amorphous In-Ga-Zn oxide (In:Ga:Zn = 2:2:1), O atom (bonded to 4 In; 2.94 Å from the defect) at interstitial H (charge +1; as a hydroxyl; nearest metals In at 2.6 Å, Ga at 2.6 Å, In at 2.7 Å, Ga at 2.7 Å and Ga at 3.0 Å) by r2SCAN (remark: such values missed their lab check; a learned potential made the glass) -> ¹⁷O QCC (C_Q) 3.15 MHz, electric field gradient asymmetry parameter 0.86
gaseous MgCl, name: magnesium monochloride by PBE0-D3(BJ)//ωB97X-D3(BJ) (remark: not checked against measurements) -> vertical IE 7.89 eV, adiabatic ionization energy 7.83 eV, vertical electron affinity 1.40 eV, adiabatic EA 1.51 eV, vertical detachment energy (VDE) of the anion 1.61 eV
amorphous form of InGaZnO₄, O atom (bonded to 1 In, 1 Ga and 1 Zn; 3.11 Å from the defect) at an O vacancy holding two H (charge +2; as one H on metal and a hydroxyl; the missing O was bonded to 3 In; nearest metals In at 2.0 Å, In at 2.1 Å, In at 2.3 Å, Zn at 3.1 Å and In at 3.2 Å) by r2SCAN (remark: such values missed their lab check; a learned potential made the glass) -> ¹⁷O QCC (C_Q) 4.51 MHz, electric field gradient asymmetry parameter 0.55
the reaction MoO(C6H6)* → MoO* + C6H6* on Mo(110) by rev-vdW-DF2 (remark: this method puts whole depositions too far uphill) -> reaction energy relative to isolated adsorbed species, without coadsorbate interactions 0.31 eV